First-principles data

With r²SCAN+rVV10, we obtain for monoclinic IrZnGa (C2/c) a shear modulus of elasticity of 75 GPa and a Young's modulus of 199 GPa.